Calculated properties

SevenNet-0 (machine-learned potential) run on HfTa4Fe (space group C2/m, no. 12) (remark: doubtful: it relaxed to a cell whose proportions differ from the given one's by over 8%) finished: lowest optical-branch frequency at the BZ center (negative for an imaginary mode) = 51.96 cm⁻¹
PET-MAD-S 1.6 (machine-learned potential) run on Si (space group Ia-3) finished: lowest optical-branch frequency at the BZ center (negative for an imaginary mode) = 174.1 cm⁻¹
PET-MAD-S 1.6+D3(BJ) (machine-learned potential) run on Ga4PAsBiSb (space group Pm, no. 6) finished: lowest optical-branch frequency at the BZ center (negative for an imaginary mode) = 41.62 cm⁻¹
DFT (PBEsol) run on AgInSiSe4 (space group I-4, no. 82) finished: lowest optical-branch frequency at the BZ center (negative for an imaginary mode) = 47.83 cm⁻¹
AM05 run on SrCaSn2O6 (space group P4/mmm) finished: lowest optical-branch frequency at the BZ center (negative for an imaginary mode) = -213.4 cm⁻¹
rVV10 run on C10H16N4O4 (space group P21/c), at 1 GPa finished: lowest optical-branch frequency at the BZ center (negative for an imaginary mode) = 23.86 cm⁻¹
DFT (LDA) run on NaBaCdSb (space group F-43m) finished: lowest optical-branch frequency at the BZ center (negative for an imaginary mode) = 67.23 cm⁻¹
PET-OMAD-S (machine-learned potential) run on WMg6 (space group Fm-3m) finished: lowest optical-branch frequency at the BZ center (negative for an imaginary mode) = 27.56 cm⁻¹